Sc2GaAlN4 [P2/m], +1% uniaxial strain along [100]
functional: DFT (r2SCAN)
distance from scandium to the furthest atom in its first coordination sphere: 2.255 angstrom
mean transverse normal strain: -0.231 %